Calculated properties

Q: What does HISS give for the C-N pair (C_Si–N_i) in Si (total magnetic moment 1 μB for q = 0 and 0 μB for q = -1) (remark: such values missed their lab check)?
A: The vertical optical transition energy for electron ionization at q = -1 is 0.32 eV and the Eem^vert (h⁺ capture, initial q = -1) is 1.10 eV.

Q: What does DD-r2SCAN give for a Si-on-Hf substitution (Si_Hf) in ordered Hf0.5Zr0.5O2 (Pc) (total magnetic moment 1 μB for q = +1 and 0 μB for q = 0) (remark: it has rearranged away from the named sites; the host also self-traps holes; such values missed their lab check)?
A: The vertical optical ionization energy, hole to the valence band, initial charge state +1 is 3.05 eV.

Task: estimate the r2SCAN result for Cd on In's site in bixbyite In2O3 (Ia-3) (on the In site with 6 O neighbours at a mean 2.19 Å, net spin 2 μB at charge +1 and 1 μB at charge 0) (remark: the same atoms are lower as another defect; the host also self-traps holes; such energies were too low in their lab check).
Answer: vertical optical ionization energy, hole to the valence band, initial charge state +1 0.39 eV

Q: What does HSE06 give for a native O interstitial (O_i) in monoclinic ZrO2 (total magnetic moment 1 μB for q = +1 and 0 μB for q = 0) (remark: one charge is never the lowest (negative U); the host also self-traps holes; such energies were too low in their lab check)?
A: The vertical optical ionization energy, hole to the valence band, initial charge state +1 is 2.73 eV.

Task: estimate the DD-r2SCAN result for Ba on Hf's site next to a vacancy of O in monoclinic HfO2 (P21/c) (on the O site with 3 Hf neighbours at a mean 2.08 Å, net spin 0 μB at charge -2 and 1 μB at charge -3) (remark: a lower electronic state was found; such values missed their lab check).
Answer: vertical optical transition energy for electron ionization at q = -3 1.36 eV

Q: What does DD-r2SCAN give for an O-site vacancy (V_O) in theta-Al2O3 (O site with Al coordination number 3 and average bond distance 1.79 Å, supercell moment 0 μB for charge 0, 1 μB for charge -1) (remark: such values missed their lab check)?
A: The vertical optical transition energy for electron ionization at q = -1 is 2.23 eV and the Eem^vert (h⁺ capture, initial q = -1) is 6.42 eV.

Task: estimate the HISS result for Mg on Si's site next to interstitial F in 4H-SiC (P63mc) (on the hexagonal site of Si, net spin 0 μB at charge -1 and 1 μB at charge -2, in a metastable form at charge -1) (remark: a lower electronic state was found; one charge is never the lowest (negative U); such values missed their lab check).
Answer: vertical optical transition energy for electron ionization at q = -2 3.20 eV and Eem^vert (h⁺ capture, initial q = -2) 0.48 eV